amorphous InGaO_x (In/Ga = 1/5), O atom (bonded to 3 Ga; 2.84 Å from the defect) (the lower in coupling of 2 such) at an O vacancy with two H 3.9 and 4.1 Å away (charge 0; as two H on metals; the missing O was bonded to 3 Ga; the metals nearest to the vacant site are Ga at 2.1 Å, Ga at 2.1 Å, Ga at 2.8 Å, Ga at 2.9 Å and Ga at 2.9 Å)
functional: LAK on r²SCAN geometries
remark: such values missed their lab check; a learned potential made the glass; includes a lasting rearrangement of the glass
quadrupole coupling C_Q of ¹⁷O: 4.46 MHz

amorphous Ga-Zn oxide (Ga:Zn = 5:1), O atom (neighbours Ga at 1.94 Å (which has 3 O), Zn at 2.01 Å (4 O), Ga at 2.03 Å (4 O), Ga at 2.05 Å (5 O); 2.3 Å from the defect) at an O vacancy (charge 0; the missing O was bonded to 3 Ga; nearest metals Ga at 1.5 Å, Ga at 1.6 Å, Ga at 2.1 Å, Ga at 3.6 Å and Ga at 3.7 Å)
functional: r2SCAN
remark: such values missed their lab check; a learned potential made the glass; the sign means little, as η is near 1
quadrupole coupling C_Q of ¹⁷O: -1.98 MHz
field-gradient asymmetry η: 0.83

amorphous In-Ga-Zn oxide (In:Ga:Zn = 2:1:3), O atom (bonded to 4 In; 3.07 Å from the defect) at interstitial H (charge -1; as a hydroxyl; nearest metals Zn at 2.5 Å, Zn at 2.6 Å, Zn at 2.6 Å, Ga at 2.7 Å and In at 2.7 Å)
functional: r2SCAN
remark: such values missed their lab check; a learned potential made the glass; it may ionize in a larger cell; metals trap two of the electrons, and in HSE06 such forms are almost never as stable as charge +1
quadrupole coupling C_Q of ¹⁷O: 2.59 MHz
field-gradient asymmetry η: 0.54

amorphous InGaO_x (In/Ga = 1/1), O atom (bonded to 3 In and 1 Ga; 3.49 Å from the defect) at interstitial H (charge -1; as a hydroxyl; nearest metals Ga at 2.3 Å, Ga at 2.6 Å, In at 2.6 Å, Ga at 2.6 Å and In at 2.7 Å)
functional: r2SCAN
remark: such values missed their lab check; a learned potential made the glass; metals trap two of the electrons, and in HSE06 such forms are almost never as stable as charge +1; includes a lasting rearrangement of the glass
quadrupole coupling C_Q of ¹⁷O: 1.90 MHz
field-gradient asymmetry η: 0.58

a-InGaZnO4 model prepared by cooling at 270 K/ps, O atom (bonded to 1 In, 1 Ga and 1 Zn; 3.95 Å from the defect) at an O vacancy (charge +2; the missing O was bonded to 1 In, 1 Ga and 1 Zn; nearest metals Zn at 1.9 Å, In at 2.2 Å, Zn at 2.5 Å, Ga at 3.1 Å and Zn at 3.4 Å)
functional: HSE06 on r²SCAN geometries
remark: such values missed their lab check; a learned potential made the glass; includes a lasting rearrangement of the glass
quadrupole coupling C_Q of ¹⁷O: 5.36 MHz

amorphous GaZnO_x (Ga/Zn = 1/2), O atom (bonded to 4 Zn; to 5 Zn without the defect; 3.67 Å from the defect) at interstitial H (charge +1; as a hydroxyl; nearest metals Zn at 2.5 Å, Zn at 2.5 Å, Zn at 2.5 Å, Zn at 2.8 Å and Zn at 2.8 Å)
functional: LAK on r²SCAN geometries
remark: such values missed their lab check; a learned potential made the glass
quadrupole coupling C_Q of ¹⁷O: 2.52 MHz

amorphous In2O3, O atom (bonded to 4 In; 3.10 Å from the defect) at an O vacancy with one H 2.5 Å away (charge -1; as H on metal; the missing O was bonded to 3 In; the metals nearest to the vacant site are In at 1.7 Å, In at 2.0 Å, In at 2.5 Å, In at 3.3 Å and In at 4.0 Å)
functional: HSE06 on r²SCAN geometries
remark: such values missed their lab check; a learned potential made the glass; it may ionize in a larger cell; metals trap two of the electrons, and in HSE06 such forms are almost never as stable as charge +1
quadrupole coupling C_Q of ¹⁷O: 1.80 MHz

amorphous In-Ga-Zn-O (In:Ga:Zn = 4:1:1), O atom (bonded to 4 In and 1 Ga at 2.09 to 2.54 Å), defect-free, quenched sample 5
functional: HSE06 on r²SCAN geometries
remark: such values missed their lab check; a learned potential made the glass
quadrupole coupling C_Q of ¹⁷O: -2.12 MHz